First-principles data

CH<sub>3</sub>CH<sub>2</sub>CH<sub>2</sub>CH<sub>3</sub>_ads on rhodium (211) was studied in rev-vdW-DF2, where its C–C bond length in the adsorbate equals 1.52 Å.